DFT results

## LuMnRu intermetallic [Imma, #74], (101) facet
RPBE results
remark: on (101)
RPBE activation energy for CO dissociation from the gas phase: 0.00 eV

## InHf4N3 [P63/mmc], (0001) surface
RPBE results
remark: on the Hf side of (0001), with the saddle 1.40 eV below the gas
RPBE activation energy for CO dissociation from the gas phase: 0.00 eV